We ran transition-state theory on r2SCAN+rVV10 (no better than guessing on published processes) on the initial uptake of bis(cyclopentadienyl)ruthenium after the inhibitor acetylacetone (enol) (100 Pa; a full layer wherever it stays) on clean ruthenium (0001) versus OH-terminated amorphous SiO2 (4.1 OH/nm²) (precursor partial pressure 10 Pa) (remark: this method missed its lab check on sticking probabilities; first steps on ideal surfaces, not a film's selectivity; one patch of a glass that a learned potential made; the slab has a lower form; this approach missed its lab check on selectivity; uptake on Ru(0001) may be too high) and found that its log10 of the Ru(0001)/SiO2 uptake rate ratio at 150 °C is 7.8, its log10 of the Ru(0001)/SiO2 uptake rate ratio at 250 °C is 5.4 and its log10 of the Ru(0001)/SiO2 uptake rate ratio at 350 °C is 3.8.